* As1 Mn1 Pt5 (P4/mmm, tetragonal): DFT (r2SCAN) heat of formation -0.4 eV/atom